r2SCAN meta-GGA predicts that an O atom (bonded to 1 In, 1 Ga and 1 Zn; 2.80 Å from the defect) at an O vacancy holding one H (charge +1; as H on metal; the missing O was bonded to 1 In and 2 Ga; nearest metals Ga at 1.7 Å, Ga at 2.2 Å, In at 2.3 Å, In at 3.0 Å and Zn at 3.4 Å) in amorphous InGaZnO_x (In/Ga/Zn molar ratio 2/1/1) (remark: such values missed their lab check; a learned potential made the glass) has a quadrupole coupling C_Q of ¹⁷O of 4.65 MHz and a field-gradient asymmetry η of 0.65.
r2SCAN with semicore states predicts that an O atom (bonded to 2 In and 1 Zn at 1.98 to 2.09 Å) in amorphous In-Ga-Zn oxide (In:Ga:Zn = 2:1:3) (defect-free, quenched sample 5) (remark: such values missed their lab check; a learned potential made the glass) has a quadrupole coupling C_Q of ¹⁷O of 4.97 MHz.
LAK on r2SCAN geometries gives an O atom (bonded to 3 Ga; 3.54 Å from the defect) at an O vacancy (charge +2; the missing O was bonded to 2 Ga and 1 Zn; nearest metals Ga at 1.9 Å, Zn at 2.1 Å, Ga at 2.6 Å, Ga at 3.2 Å and Zn at 3.3 Å) in amorphous InGaZnO_x (In/Ga/Zn molar ratio 1/3/2) (remark: such values missed their lab check; a learned potential made the glass) a quadrupole coupling C_Q of ¹⁷O of 4.18 MHz.
LAK on r2SCAN geometries predicts that an O atom (bonded to 2 Ga and 1 Zn; 3.76 Å from the defect) at interstitial H (charge +1; as a hydroxyl; nearest metals Zn at 2.4 Å, Ga at 2.4 Å, In at 2.6 Å, In at 2.6 Å and In at 2.7 Å) in amorphous InGaZnO_x (In/Ga/Zn molar ratio 1/2/1) (remark: such values missed their lab check; a learned potential made the glass) has a quadrupole coupling C_Q of ¹⁷O of 6.05 MHz.
LAK on r2SCAN geometries gives an O atom (bonded to 1 Ga and 2 Zn; 2.45 Å from the defect) at an O vacancy with one H 2.0 Å away (charge -1; as H on metal; the missing O was bonded to 2 Ga and 2 Zn; the metals nearest to the vacant site are Ga at 1.5 Å, Zn at 1.6 Å, Ga at 2.0 Å, Zn at 2.7 Å and Zn at 2.8 Å) in gallium zinc oxide (amorphous, 2 Ga per 1 Zn) (remark: such values missed their lab check; a learned potential made the glass; metals trap two of the electrons) a quadrupole coupling C_Q of ¹⁷O of 3.46 MHz.
r2SCAN meta-GGA predicts that an O atom (bonded to 2 In and 1 Ga; 3.62 Å from the defect) at interstitial H (charge +1; as a hydroxyl; nearest metals In at 2.7 Å, In at 2.7 Å, In at 2.8 Å, Ga at 3.1 Å and In at 3.5 Å) in indium gallium oxide (amorphous, 3 In per 1 Ga) (remark: such values missed their lab check; a learned potential made the glass) has a quadrupole coupling C_Q of ¹⁷O of 4.62 MHz and a field-gradient asymmetry η of 0.77.
r2SCAN meta-GGA gives an O atom (bonded to 2 Ga and 1 Zn; 3.51 Å from the defect) at interstitial H (charge -1; as H on metal; nearest metals In at 1.8 Å, Zn at 2.5 Å, Ga at 2.9 Å, In at 3.1 Å and Ga at 3.1 Å) in amorphous InGaZnO4 (cooled at 3 K/ps) (remark: such values missed their lab check; a learned potential made the glass; usually not the lowest form at this charge; includes a lasting rearrangement of the glass) a quadrupole coupling C_Q of ¹⁷O of 5.40 MHz and a field-gradient asymmetry η of 0.04.
r2SCAN with semicore states gives an O atom (bonded to 3 Ga at 1.83 to 1.97 Å) in amorphous InGaZnO_x (In/Ga/Zn molar ratio 1/4/1) (sample 6, generated by quenching, no defect introduced) (remark: such values missed their lab check; a learned potential made the glass) a quadrupole coupling C_Q of ¹⁷O of 5.84 MHz.